## tin phosphide (SnP3) (R-3m, no. 166)
r2SCAN meta-GGA results
reflectivity at 450 nm: 46 %
reflectivity at 550 nm: 40 %
reflectivity at 633 nm: 39 %
reflectivity at 650 nm: 37 %

## BaCaGa (P4/nmm)
r2SCAN meta-GGA results
reflectivity at 450 nm: 48 %
reflectivity at 550 nm: 46 %
reflectivity at 633 nm: 51 %
reflectivity at 650 nm: 50 %

## lanthanum tantalum selenide (LaTaSe3) (C2/m, no. 12)
r2SCAN meta-GGA results
reflectivity at 450 nm: 31 %
reflectivity at 550 nm: 31 %
reflectivity at 633 nm: 30 %
reflectivity at 650 nm: 29 %

## Ir4Zn5 intermetallic (I4/mmm, no. 139)
r2SCAN meta-GGA results
reflectivity at 450 nm: 53 %
reflectivity at 550 nm: 53 %
reflectivity at 633 nm: 51 %
reflectivity at 650 nm: 51 %